We ran r²SCAN on HfTiSi2 in Amm2 and found that its ρ(300 K) is 15.9 μΩ cm.

When PbThTe in P4/nmm is calculated with GGA-PBEsol, the ρ(300 K) is 12.0 μΩ cm.

When MoCoP$_2$ in P6$_3$/mmc, No. 194 is calculated with r²SCAN, the ρ(300 K) is 27.2 μΩ cm.

When Nb$_3$Re in P4/mmm, No. 123 is calculated with r²SCAN, the ρ(300 K) is 6.3 μΩ cm.

When PtTeSe in P-3m1, No. 164 is calculated with r²SCAN, the ρ(300 K) is 110.1 μΩ cm.

When Sc$_3$Rh$_2$Ir in P-3m1, No. 164 is calculated with r²SCAN, the ρ(300 K) is 4.1 μΩ cm.

When L21 ScPd$_2$In is calculated with r²SCAN, the ρ(300 K) is 16.9 μΩ cm.

When MgRh$_2$Al in Fm-3m, No. 225 is calculated with r²SCAN, the ρ(300 K) is 2.8 μΩ cm.

We ran r²SCAN on Pd$_5$Hg$_3$ in Cmmm, No. 65 and found that its ρ(300 K) is 4.6 μΩ cm.

When ZrReSi in P-62m, No. 189 is calculated with r²SCAN, the ρ(300 K) is 46.2 μΩ cm.

When ScAlGe in Cmcm is calculated with GGA-PBEsol, the ρ(300 K) is 21.2 μΩ cm.

We ran GGA-PBEsol on LiCu$_2$P$_2$ in I4/mmm, No. 139 and found that its ρ(300 K) is 9.9 μΩ cm.

We ran r²SCAN on CoTe2 in R-3m and found that its ρ(300 K) is 43.2 μΩ cm.

When Ni3Be2Zn in P4/mmm is calculated with r²SCAN, the ρ(300 K) is 4.3 μΩ cm.

We ran GGA-PBEsol on Ca$_3$Cd$_4$ in I4/mmm, No. 139 and found that its ρ(300 K) is 15.5 μΩ cm.

We ran r²SCAN on YbCu2Si2 in I4/mmm and found that its ρ(300 K) is 8.4 μΩ cm.